Calculated properties

crystal & symmetry & method & theoretical band gap [eV] \\
\hline
CH4I & Ama2 & r2SCAN+rVV10 & 0.00 \\
triclinic Fe4O5F3 & P-1 & HSE06 & 1.15 \\
Zr4NiBi2 & I4/mcm & r2SCAN & 0.00 \\
trigonal LiZnAlF6 & P-31c & HSE06 & 8.45 \\
Ba2InTiO6 & Fm-3m & r2SCAN & 0.00 \\
hexagonal YAgSn & P-62m & HSE06 & 0.00 \\
monoclinic CoRh2Se6 & C2/m & HSE06 & 0.00 \\
triclinic C30H24CuN6O10S2 & P-1 & HSE06 & 2.12 \\
cubic Cs2LiCo(CN)6 & Fm-3m & HSE06 & 6.77 \\
RaSi(PO4)2 & C2/m & r2SCAN & 5.88 \\
monoclinic BaSrPuN3 & C2/c & HSE06 & 1.14 \\
triclinic TlV2(P2O7)2 & P-1 & r2SCAN+U & 0.38 \\
tetragonal PdPt7Bi2P2 & I4/mmm & r2SCAN & 0.00 \\
orthorhombic CaSi6N8 & Imm2 & HSE06 & 4.44 \\
cubic HfFeRuGe & F-43m & r2SCAN & 0.30 \\
rhombohedral potassium hexafluoroarsenate(V) (KAsF6) & R-3 & r2SCAN & 6.55 \\